Computed values

[DFT-PBEsol] Ti2TaNbCu8 [C2/m], +2% biaxial strain in the (010) plane: volume = 13.4 Å^3/atom
[r2SCAN+D3(BJ)] AlLuO3 [P-6m2, No. 187]: formation energy from the elements = -3.16 eV/atom
[DFT-PBEsol] KNaMg2P2 [P4mm, No. 99]: formation energy from the elements = -0.62 eV/atom
[DFT (LDA)] MgSc3O [Pm-3m, No. 221]: volume = 16.9 Å^3/atom
[DFT-HSE06] AgSeO3 [P21/m, No. 11], biaxially strained by +3% in the (001) plane (remark: without LO-TO splitting): ω_max(Γ) = 890 1/cm
[DFT (LDA)] AgHg2GaSe4 [I-42m, No. 121]: volume = 26.2 Å^3/atom
[SCAN+rVV10] RaAu2Cl6 [Immm, No. 71]: density of states N(E) averaged over approximately EF ± 0.2 eV = 0.125 states/eV per atom
[r2SCAN+D3(BJ)] Ba2Nb2O7 [C2/m], +3% uniaxial strain along [010] (remark: without LO-TO splitting): ω_max(Γ) = 895 1/cm
[DFT-PBEsol] Ti3NbGa2N2 [P3m1] (remark: without LO-TO splitting): ω_max(Γ) = 607 1/cm
[DFT-PBEsol] RbLiCdTe2 [I-4m2]: minimum optical phonon frequency ω_min at the Γ point (imaginary modes negative) = 51.29 1/cm, mean electronic dielectric constant ε∞ = 6.183, lattice thermal conductivity (κxx + κyy + κzz)/3 at 300 K = 0.780 W/m·K, κ_lat ⊥ c at 300 K = 0.928 W/m·K, c-axis lattice thermal conductivity at 300 K = 0.483 W/m·K, direction-averaged lattice contribution to the thermal conductivity at 300 K with every element isotopically pure = 0.791 W/m·K
[PET-OMAD-S (machine-learned potential)] Sc2InGa2N5 [I4mm, No. 107] (remark: without LO-TO splitting): ω_max(Γ) = 694 1/cm
[DFT-PBEsol] ZrAuCl6 [P-1, No. 2]: computed energy band gap = 0.00 eV
[DFT-r2SCAN] GaBNSb [P3m1], +1.2% biaxial strain in the (0001) plane: bulk resistivity at room temperature = 46.4 μΩ·cm
[PBEsol+D3(BJ)] ordered Cs2Se0.5Te0.5 [P4/mmm, No. 123] (remark: doubtful: it includes the strain energy of another functional's geometry): formation energy from the elements = -1.06 eV/atom
[DFT-PBEsol] Sc6InBi2S3 [C2/m, No. 12], lattice parameters set to Sc6InGa2S3 values (remark: without LO-TO splitting): ω_max(Γ) = 405 1/cm
[DFT-r2SCAN] Ba4SiGeS4Se4 [Pm], +1.5% uniaxial strain along [010], other dimensions held: total (electronic + ionic) dielectric constant = 12.5